DFT results

| Compound | Space group | System | Theory | Remark | Result |
|---|---|---|---|---|---|
| NbAs (niobium monoarsenide) | I41md, no. 109 | freestanding 1.77-nm-thick (001)-oriented thin film, 12 atomic layers, unlike faces with the top one Nb-terminated, 300 K, current along the less conductive in-plane <100> axis | DFT-r2SCAN | not checked against measurements; magnetic here, unlike the bulk, perhaps spuriously | ballistic conductance normalised to width 5.12 G₀/nm; ballistic electrical conductance divided by cross-section area 0.224 ×10¹⁵ S/m²; ballistic conductance per unit area relative to bulk 4.45; ratio of electrical conductivity to that of the bulk for a common constant relaxation time 3.51; percentage of ballistic conductance carried by majority-spin electrons 50 % |
| β-Si3N4(0001) with 6.0 NH2 and 6.0 NH per nm² | - | band of the symmetric N-H stretch of hydrogen-bonded NH2 bonded to Si (the higher in wavenumber of 2 such; 2 modes per cell) at the reacting site after the step N-MoF5* + NH3 → N-MoF4(NH2)* + HF (earlier: MoF6 binds at N-H and loses F as HF; one surface proton had also moved), 1.5 nm² cell | DFT-PBEsol | such values missed their lab check in r2SCAN+rVV10; the product may have lower forms | mean harmonic wavenumber weighted by IR intensity 3414 cm^-1 |